GGA-PBEsol gives Sn6NO in R-3 (remark: without LO-TO splitting) a highest optical phonon frequency at Γ of 187 1/cm. HSE gives wurtzite CdTe in P6₃mc (strained +1.2% in shear between [112̄0] and [11̄00]) a nearest-neighbor distance averaged over all atoms of 2.838 Å, a shortest Te nearest-neighbour distance of 2.838 Å and a longest Te bond length in the first coordination shell of 2.846 Å. r²SCAN gives AgAu₃In₃Pd₂ in P6̄2m (at a pressure of 5 GPa) (remark: doubtful) an electronic density of states near the Fermi level (within about 0.2 eV) of 0.291 states/eV per atom. GGA-PBEsol gives CdHg4Se5 in I-4 a formation energy of -0.27 eV/atom. PET-MAD-S 1.6 (machine-learned potential) predicts that Ag3ClI2 in Imm2 has a V/N of 32.3 Å^3/atom. rev-vdW-DF2 predicts that AsPSe₈Ti₂ in C2/m has a V/N of 22.2 Å^3/atom. LDA gives CoMn₂Sn in F4̄3m a V/N of 12.5 Å^3/atom. LDA gives B2 RuV an electronic density of states near the Fermi level (within about 0.2 eV) of 1.667 states/eV per atom, a ⟨vF⟩ of 3.015 10⁵ m/s, a polycrystalline shear modulus in the Voigt-Reuss-Hill approximation of 83.49 GPa, an E_Hill of 228.4 GPa, a second-order elastic constant C11 of 361.6 GPa and a second-order elastic constant C12 of 251.2 GPa. HISS predicts that Th3P4-type Hf₃N₄ (uniaxial [111] strain of -1.2%) has an electron band mass of 0.38 m_e. WC predicts that BaSn₂Te₃ in P3̄m1 has a calculated direct band gap of 0.591 eV. Measurements on SZn (sphalerite, F-43m) find a band gap of 3.7 eV (0 K). r²SCAN gives 15R-SZn in R3m a calculated E_gap of 2.73 eV. BEEF-vdW predicts that Ni₇PdPt₄ in P1̄ has an electronic density of states near the Fermi level (within about 0.4 eV) of 1.405 states/eV per atom, a near-EF spin polarization of -54.34 % and a largest on-site spin moment of 0.754 μ_B. rMS-RPBEl gives Al₁₂Mn in Im3̄ (biaxial ε∥ = +1.5%, (001) plane) a V/N of 16.4 Å^3/atom. GGA-PBEsol gives Hf₂InP in P6₃/mmc (biaxial ε∥ = -0.75%, (0001) plane) a V/N of 20.0 Å^3/atom. LDA gives Mo₂S₅TaTe in P3m1 an electronic density of states near the Fermi level (within about 0.2 eV) of 0.284 states/eV per atom. SCAN+rVV10 gives BaKP in F4̄3m a photon energy at which the absorption coefficient reaches 10 μm⁻¹ of 2.269 eV, a 589 nm reflectivity of 26.64 %, a RI at 589 nm of 3.104, an optical constant k at λ = 589 nm of 0.288, a RI at 193 nm of 1.408 and an optical constant k at λ = 193 nm of 0.947. SG4 predicts that Ag₂BaPd in Cmcm (biaxial ε∥ = -1.6%, (100) plane) has a V/N of 23.3 Å^3/atom. HSE predicts that C₂Hf₄InSb in P6̄m2 (at a pressure of 5 GPa) (remark: doubtful: the average over energy may be far from the value at the Fermi level itself, and can even change the other way) has an electronic density of states near the Fermi level (within about 0.2 eV) of 0.247 states/eV per atom. GGA-PBEsol predicts that BeHgSe₄Si in I4̄ (remark: doubtful) has a direction-averaged optical dielectric constant of 8.706 and a zero-frequency electronic refractive index (directional average) of 2.951. r²SCAN predicts that CoCrFe₆ in I4/mmm (remark: doubtful) has a magnetization M of 1.86 μB/atom. GGA-PBEsol gives Fe₂Ga₄Sc in I4/mmm an electronic density of states near the Fermi level (within about 0.2 eV) of 0.611 states/eV per atom, a near-EF spin polarization of -10.17 %, a polycrystalline shear modulus in the Voigt-Reuss-Hill approximation of 65.18 GPa, an E_Hill of 166.9 GPa, a second-order elastic constant C11 of 218.2 GPa and a second-order elastic constant C12 of 103.2 GPa. PET-OMat-S (machine-learned potential) predicts that CoIrNi4Zn2C2 in I4/mmm has a V/N of 11.1 Å^3/atom. GGA-PBEsol gives SrZrIrAl in F-43m an electron band mass of 0.23 m_e. PET-OMat-S (machine-learned potential) gives AgH₄Rb₃ in Imm2 a lowest optical-branch frequency at the BZ center (negative for an imaginary mode) of -135.2 1/cm.